First-principles data

HSE06 hybrid DFT run on HfCoAl5 [P4/mmm], neutral Hf-on-Al antisite (12-fold site), 28-atom cell, from the pure elements (remark: doubtful: it includes the strain energy of another functional's geometry) finished: energy of formation = 1.01 eV
HSE06 hybrid DFT run on (110) In4LaPd surface [Cmcm, No. 63], 4.4 Å film finished: near-Fermi-level density of states (DOS, window half-width ≈ 0.2 eV) = 0.549 states/eV per atom
DFT-LDA run on C15 LaRh2, Ni_Rh defect, 1 in 16 (remark: doubtful: it includes the strain energy of another functional's geometry) finished: energy of substitution = 0.26 eV
PET-MAD-S 1.6+D3(BJ) (machine-learned potential) run on HgTl4S2 [P-1], (100) surface, 3.9 Å film finished: surface energy σ = 0.29 J m⁻²
rev-vdW-DF2 run on CNbSe2Ta [P3m1, No. 156], 2D sheet, 3 layers (remark: doubtful: the differences between the cells may be largely numerical noise or rounding) finished: WF = 5.20 eV
r2SCAN meta-GGA run on Al2GeMn, film, in (001) orientation,, about 8 Å thick (on the ordered crystal's own axes) finished: near-Fermi-level density of states (DOS, window half-width ≈ 0.2 eV) = 0.263 states/eV per atom, largest local spin magnetic moment μ_spin = 1.169 μ_B
DFT-LDA run on CoFe [Pm-3m], (110) surface, 9.9 Å film finished: calculated VBM–CBM gap = 0.00 eV; vs observed: bulk CoFe (phase not stated): band gap 0 eV (metallic, no gap)
r2SCAN meta-GGA run on As2Se5Sn2 [P-3m1, No. 164], Ga_Sn defect, 1 in 8 finished: calculated widest band gap in the vicinity of the Fermi level = 0.248 eV, calculated energy gap between occupied and unoccupied states = 0.000 eV
HSE06 hybrid DFT run on SrLaAgZn [Pm] finished: calculated VBM–CBM gap = 0.00 eV
rMS-RPBEl run on Ti6C2O [P42/mnm], (001) surface, 18.3 Å film finished: near-Fermi-level density of states (DOS, window half-width ≈ 0.2 eV) = 0.670 states/eV per atom
r2SCAN meta-GGA run on (001) CoCu5Y6 surface [Immm, No. 71], 14.4 Å film finished: calculated VBM–CBM gap = 0.00 eV
r2SCAN+rVV10 run on (11-20) CrMo2N4V surface [P-6m2, No. 187], 4.1 Å film finished: surface energy σ = 3.12 J m⁻²
DFT-LDA run on Co2Pt, film, in (001) orientation,, about 11 Å thick, with Fe for the outermost Co finished: WF = 5.34 eV
SevenNet-0 (machine-learned potential) run on CoCuScSn [F-43m, No. 216], neutral V_Co defect, 32-atom cell, from the pure elements finished: energy of formation = -0.13 eV
optB88-vdW run on Al2C2Hf3Nb [P3m1, No. 156], neutral C_i defect, 32-atom cell, from the pure elements (remark: doubtful: it includes the strain energy of another functional's geometry) finished: energy of formation = 0.92 eV
MS-PBEl run on Be2Ru [P63/mmc], (10-10) surface, 7.5 Å film finished: near-Fermi-level density of states (DOS, window half-width ≈ 0.2 eV) = 0.685 states/eV per atom